Simulation summary

Formula, Space group, Case, measured, Method, Remark, Result
ZrI2, Pmn21, -, "band gap 0.1 eV (β (WTe2 type), approximate, electrical)", HSE06@PBE, -, calculated E_g 0.65 eV
HfWO4, "Cmmm, No. 65", -, -, WC, doubtful: it includes the strain energy of another functional's geometry, formation energy -2.62 eV atom⁻¹
LaYAl6, P-6m2, "neutral La vacancy, 48-atom cell", -, DFT (PBE), -, "near-Fermi-level density of states (DOS, window half-width ≈ 0.4 eV) 0.380 states/eV per atom"
K2S, Fm-3m, "(111) surface, 4.2 Å film", -, DFT-LDA, -, E_vac − E_VBM 3.44 eV
hexagonal MoP, -, "(11-20) surface plane, 6.4 Å thick", -, DFT-LDA, doubtful: it includes the strain energy of another functional's geometry, surface energy per unit area 2.76 J/m2
BaSrHgAs2, P3m1, "(11-20) surface, 4.6 Å film", -, DFT (PBE), doubtful: it includes the strain energy of another functional's geometry, surface energy per unit area 0.40 J/m2
YAl5N6, "P2/m, No. 10", -, -, mBJ, -, effective mass of electrons 0.53 m_0
PtCu4, Immm, "(001) surface, 13.2 Å film", -, DFT-LDA, -, electron work function 4.31 eV
Si2N2O, Cmc21, "neutral N vacancy, 30-atom cell", -, DFT (PBE), -, mean outward NN displacement Δr around the defect -0.078 Å; greatest distance moved by any host atom 0.291 Å
α-HgI2, -, "nanosheet, 2-layer", -, r2SCAN+D3(BJ), -, mean NN distance 2.828 Å; avg. interlayer spacing 6.369 Å
diamond cubic Si, Fd-3m, "(001) surface, 16.3 Å film, hydrogen-capped", -, HSE06@PBE, -, E_vac − E_VBM 5.19 eV
In2Ga3P2As3, Cm, -, -, DFT (PBEsol), -, "hole conductivity effective mass (directional harmonic mean) 0.075 m_0; energy of mixing ΔE_mix (reference states: Ga5P2As3 and In5P2As3, both in space group Imm2) 13.57 meV per atom"
NbSi3C4, "P3m1, No. 156", "neutral C vacancy (VC) (site 2 of 4), 32-atom simulation cell", -, r2SCAN meta-GGA, -, "near-Fermi-level density of states (DOS, window half-width ≈ 0.4 eV) 0.302 states/eV per atom"
wurtzite GaP, P63mc, "(10-10) surface, 6.7 Å film", "GaP (F-43m): surface energy 2.6 J/m² (single crystal, (100) face, indentation bend fracture)", PET-OMAD-S (machine-learned potential), -, surface energy per unit area 0.74 J/m2
TaSi2, -, "film with its surfaces parallel to the (001) planes, approx. thickness 8 Å, Al instead of the outermost Si", -, DFT (PBEsol), -, "near-Fermi-level density of states (DOS, window half-width ≈ 0.2 eV) 0.274 states/eV per atom"
MnZn, Pm-3m, -, "Mn0.50Zn0.50 (alloy, β1, CsCl type, Pm-3m): ordered moment 3.4 μB (for Mn, canted, total Mn moment, neutron diffraction)", DFT (PBEsol), -, "near-Fermi-level density of states (DOS, window half-width ≈ 0.4 eV) 0.584 states/eV per atom; spin polarisation near the Fermi level -41.93 %; highest spin magnetic moment among all atomic sites 2.766 μB"